First-principles data

Within HSE06, Na₄Y₃BiO₈ in R3̄m is found to have a calculated band gap of 4.25 eV.

Within r²SCAN, Au₅SiSb in P4/mmm is found to have an average Au Bader charge of -0.30 e, an average Si Bader charge of 0.94 e and an average Sb Bader charge of 0.58 e.

Within r²SCAN, LaIr₂Sn₂ in P2₁/m is found to have an elastic modulus c44 of 35.8 GPa, an elastic modulus c55 of 26.6 GPa, an elastic modulus c66 of 22.9 GPa, an elastic modulus c15 of 13.2 GPa, an elastic modulus c25 of 3.5 GPa and an elastic modulus c35 of 10.1 GPa.

Within r²SCAN+rVV10, K₃Nd₂AcTe₆ in C2/m is found to have an energy separation between the two highest valence bands of 0.00 eV.

Ti₂Ta₂Rh in I4/mmm was studied in r²SCAN, where its ε2^inter(3 eV) equals 16 and its ε2^inter(5 eV) equals 11.

LaCuAl₁₁ in C2/m was studied in r²SCAN, where its partial DOS of La 5d states at EF per eV and La atom equals 0.69, its partial DOS of La 4f states at EF per eV and La atom equals 0.16, its partial DOS of Cu 3d states at EF per eV and Cu atom equals 0.12 and its partial DOS of Al 3p states at EF per eV and Al atom equals 0.26.

Within r²SCAN, CuZn4(TeO3)4Cl2 in P-1 is found to have a separation of the two highest valence bands in the VBM spin channel of 0.23 eV.

Within r²SCAN shifted to the HSE06 gap, Gd₃AlS₆ in Cmc2₁ is found to have a direct optical absorption onset E_onset at 1 μm⁻¹ of 3.28 eV, a calculated absorption onset relative to the band gap of 0.15 eV, a direct optical absorption onset E_onset at 10 μm⁻¹ of 3.59 eV, an absorption coefficient at 589 nm from direct transitions of 0.00 per μm and an ideal solar cell efficiency η (thickness L = 0.5 μm, direct absorption) of 2.4 %.

BaPd₆As₂ in P4/mmm was studied in r²SCAN, where its Drude plasma frequency equals 3.30 eV, its rms electron group velocity at EF equals 3.49 ×10⁵ m/s, its ρ0 × λ equals 17.1 ×10⁻¹⁶ Ω m², its minimum plasma frequency equals 2.72 eV, its largest principal value of ωp equals 3.55 eV and its product of resistivity and electron mean free path along the most favourable axis equals 14.3 ×10⁻¹⁶ Ω m².

Within r²SCAN, Zn₂Se₃O₈ in C2/c (remark: elastically unstable) is found to have a density of 4.34 g/cm^3.

Within r²SCAN, PbFCl-type BaHCl is found to have a band-gap shift per unit pressure of -93.3 meV/GPa, a calculated dE_g/d ln V of 3.33 eV, a calculated direct band gap deformation potential ∂Eg,dir/∂ln V of 3.33 eV and a hydrostatic bulk modulus of 35.6 GPa.

LiAgZn2F6 in C2/c was studied in r²SCAN, where its atomic volume equals 14.5 Å³ per atom.

Within r²SCAN+rVV10, C₁₄H₁₂ClNO₃ in P1̄ is found to have an average C Bader charge of 0.27 e, an average H Bader charge of 0.12 e, an average O Bader charge of -1.20 e, an average N Bader charge of -1.36 e and an average Cl Bader charge of -0.25 e.

Sr3Zn2In2Ge4 in P-3m1 was studied in r²SCAN, where its partial DOS of Sr 4d states at EF per eV and Sr atom equals 0.082, its partial DOS of Zn 3d states at EF per eV and Zn atom equals 0.001, its partial DOS of In 5s states at EF per eV and In atom equals 0.020, its partial DOS of In 5p states at EF per eV and In atom equals 0.012, its partial DOS of Ge 4s states at EF per eV and Ge atom equals 0.004 and its partial DOS of Ge 4p states at EF per eV and Ge atom equals 0.037.

AuAsS₄ in P1̄ was studied in r²SCAN+rVV10 shifted to the HSE06 gap, where its calculated absorption onset relative to the band gap equals 0.43 eV, its direct optical absorption onset E_onset at 10 μm⁻¹ equals 2.85 eV, its absorption coefficient at 589 nm from direct transitions equals 0.00 per μm and its ideal solar cell efficiency η (thickness L = 0.5 μm, direct absorption) equals 12.9 %.

YAg(SO₄)₂ in R3̄ was studied in r²SCAN shifted to the HSE06 gap, where its long-wavelength index of refraction equals 1.69, its high-frequency dielectric constant equals 2.86, its real part of the complex refractive index at 589 nm equals 1.71, its Δn (long-wavelength limit) equals 0.013, its birefringence at a wavelength of 589 nm equals 0.014 and its Abbe's number equals 69.